{"compound": "MgIr8", "space_group": "I4/mmm", "method": "r2SCAN", "states at the Fermi level [per eV per atom]": 0.81}
{"compound": "Sc3Ni2Al", "space_group": "P4/mmm", "method": "r2SCAN", "nearest neighbours (Sc–Ni) [Å]": 2.70, "nearest neighbours (Sc–Al) [Å]": 2.96}
{"compound": "Am6ReO12", "space_group": "R-3", "method": "r2SCAN", "states at the Fermi level per eV per atom of its element (Am 6d)": 0.050, "states at the Fermi level per eV per atom of its element (Am 5f)": 0.57, "states at the Fermi level per eV per atom of its element (Re 5d)": 2.08, "states at the Fermi level per eV per atom of its element (O 2p)": 0.16}
{"compound": "TaCuGa", "space_group": "I4/mmm", "method": "r2SCAN", "interband ε2 (3 eV)": 16, "interband ε2 (5 eV)": 11}
{"compound": "Fr2B2S5", "space_group": "Cmcm", "method": "r2SCAN+rVV10", "mean Bader charge (Fr) [e]": 0.84, "mean Bader charge (B) [e]": 1.76, "mean Bader charge (S) [e]": -1.04}
{"compound": "Co2Se2BrCl", "space_group": "Pmm2", "method": "HSE06", "theoretical least direct gap [eV]": 0.61}
{"compound": "PbFCl-type LaSeF", "space_group": "P4/nmm", "method": "r2SCAN", "hole mass (in the ab plane) [m_e]": 0.63, "hole mass (along c) [m_e]": 2.5}
{"compound": "CaTiVIr2", "space_group": "I-4m2", "method": "r2SCAN", "permittivity at 633 nm (ε1)": 5.3, "permittivity at 633 nm (ε2)": 16}
{"compound": "BaCa2IrO5", "space_group": "Immm", "method": "r2SCAN", "theoretical band gap with spin-orbit coupling [eV]": 0.00}
{"compound": "Na(H3PO4)(HSO4)", "space_group": "P21", "method": "r2SCAN+SOC", "r2SCAN gap with the coupling [eV]": 6.63}
{"compound": "Sc5Ir3", "space_group": "C2/m", "method": "r2SCAN", "states at Fermi level with spin-orbit coupling [per eV per atom]": 0.66, "cohesive energy with spin-orbit coupling [eV/atom]": 5.78}
{"compound": "CdTeBr6", "space_group": "C2/m", "method": "r2SCAN+rVV10 shifted to the HSE06 gap", "refractive index at long wavelengths": 2.48, "electronic permittivity": 6.16, "refractive index at 589 nm": 2.81, "birefringence at long wavelengths": 0.215, "birefringence at 589 nm": 0.390, "Abbe number": 4.5}
{"compound": "Ba3Fe2TiO9", "space_group": "P-3m1", "method": "r2SCAN", "Curie temperature [K]": 346, "mean field temperature [K]": 659, "Curie Weiss temperature [K]": 659, "magnon bandwidth [meV]": 187}
{"compound": "Cs3Rb4KCl8", "space_group": "R-3m", "method": "r2SCAN+rVV10", "electron effective mass [electron masses]": 0.44}
{"compound": "AgAuSe2", "space_group": "C2/m", "method": "r2SCAN", "elastic constant (C11) [GPa]": 38.8, "elastic constant (C12) [GPa]": 16.8, "elastic constant (C13) [GPa]": 22.4, "elastic constant (C22) [GPa]": 118, "elastic constant (C23) [GPa]": 41.6, "elastic constant (C33) [GPa]": 55.4}
{"compound": "CsReH2Br8", "space_group": "C2/m", "method": "r2SCAN+rVV10", "electrons per atom (filled shells, Cs 5p)": 6.0, "band centre from the Fermi level (filled shells, Cs 5p) [eV]": -7.38, "electrons per atom (filled shells, Re 5d)": 5.1, "band centre from the Fermi level (filled shells, Re 5d) [eV]": -3.35, "electrons per atom (filled shells, H 1s)": 0.6, "band centre from the Fermi level (filled shells, H 1s) [eV]": -5.73}
{"compound": "AgAu8Ge2", "space_group": "C2/m", "method": "r2SCAN", "mean Bader charge (Ag) [e]": 0.30, "mean Bader charge (Au) [e]": -0.18, "mean Bader charge (Ge) [e]": 0.55}
{"compound": "Hf2GaTe", "space_group": "Cmcm", "method": "r2SCAN+rVV10", "wavelength (dip in reflectance) [nm]": 440, "reflectance (dip in reflectance) [%]": 38}
{"compound": "LaZnAl3", "space_group": "I-4m2", "method": "r2SCAN", "reflectance (450 nm) [%]": 62, "reflectance (550 nm) [%]": 59, "reflectance (633 nm) [%]": 58, "reflectance (650 nm) [%]": 58}
{"compound": "Cu4Al3", "space_group": "R-3", "method": "r2SCAN", "elastic constant (C11) [GPa]": 270, "elastic constant (C12) [GPa]": 96.9, "elastic constant (C13) [GPa]": 59.2, "elastic constant (C33) [GPa]": 305, "elastic constant (C44) [GPa]": 44.0, "elastic constant (C14) [GPa]": -26.3}
{"compound": "MgIn3Sn2", "space_group": "Cmmm", "method": "r2SCAN", "field gradient Vzz (Mg) [×10²¹ V/m²]": 0.23, "field gradient's asymmetry (Mg)": 0.78, "quadrupole coupling size (Mg) [MHz]": 1.12, "highest NQR line (Mg) [MHz]": 0.307, "field gradient Vzz (Sn) [×10²¹ V/m²]": -4.34, "field gradient's asymmetry (Sn)": 0.30}
{"compound": "Cs3NaPu2Cl9", "space_group": "P-3m1", "method": "r2SCAN+U", "mean Bader basin volume (Cs) [Å³]": 41.8, "mean Bader basin volume (Na) [Å³]": 8.8, "mean Bader basin volume (Pu) [Å³]": 21.6, "mean Bader basin volume (Cl) [Å³]": 36.0}
{"compound": "Zr2Ta3Ru", "space_group": "P63/mmc", "method": "r2SCAN", "resistivity times mean free path along worst axis [×10⁻¹⁶ Ω m²]": 25.1}
{"compound": "Cr2FeRhN", "space_group": "Pmm2", "method": "r2SCAN", "mean Bader charge (Cr) [e]": 1.00, "mean Bader charge (Fe) [e]": 0.74, "mean Bader charge (Rh) [e]": -1.11, "mean Bader charge (N) [e]": -1.63}
{"compound": "CuZn2AlTe4", "space_group": "I-42m", "method": "r2SCAN+rVV10", "field gradient Vzz (Te) [×10²¹ V/m²]": 12.7, "field gradient's asymmetry (Te)": 0.97}
{"compound": "trititanic acid", "space_group": "C2/m", "method": "r2SCAN+rVV10", "electrons per atom (filled shells, Ti 3d)": 2.0, "band centre from the valence band top (filled shells, Ti 3d) [eV]": -2.81, "electrons per atom (filled shells, O 2p)": 4.9, "band centre from the valence band top (filled shells, O 2p) [eV]": -2.14, "electrons per atom (filled shells, H 1s)": 0.3, "band centre from the valence band top (filled shells, H 1s) [eV]": -5.77}
{"compound": "WPd12", "space_group": "Im-3", "method": "r2SCAN", "electrons per atom (filled shells, W 5d)": 4.5, "band centre from the Fermi level (filled shells, W 5d) [eV]": -4.01, "electrons per atom (filled shells, Pd 4d)": 9.3, "band centre from the Fermi level (filled shells, Pd 4d) [eV]": -2.63}
{"compound": "Zn3In2Ga4", "space_group": "Fmmm", "method": "r2SCAN", "reflectance (450 nm) [%]": 89, "reflectance (550 nm) [%]": 89, "reflectance (633 nm) [%]": 88, "reflectance (650 nm) [%]": 88}
{"compound": "CsLiPtBr6", "space_group": "P312", "method": "r2SCAN+rVV10", "field gradient Vzz (Cs) [×10²¹ V/m²]": -7.31, "field gradient's asymmetry (Cs)": 0.00, "quadrupole coupling size (Cs) [MHz]": 0.606, "highest NQR line (Cs) [MHz]": 0.130, "field gradient Vzz (Li) [×10²¹ V/m²]": 0.022, "field gradient's asymmetry (Li)": 0.00}
{"compound": "ScHfPt4Al2", "space_group": "P-6m2", "method": "r2SCAN", "bulk modulus [GPa]": 180}
{"compound": "Ta3Rh4Pd", "space_group": "Pmma", "method": "r2SCAN", "reflectance (450 nm) [%]": 57, "reflectance (550 nm) [%]": 58, "reflectance (633 nm) [%]": 58, "reflectance (650 nm) [%]": 58}
{"compound": "Ca5Al5Bi", "space_group": "P-6m2", "method": "r2SCAN", "electrons per atom (filled shells, Al 3p)": 2.7, "band centre from the Fermi level (filled shells, Al 3p) [eV]": -2.69, "electrons per atom (filled shells, Bi 6s)": 1.9, "band centre from the Fermi level (filled shells, Bi 6s) [eV]": -11.12, "electrons per atom (filled shells, Bi 6p)": 4.7, "band centre from the Fermi level (filled shells, Bi 6p) [eV]": -2.57}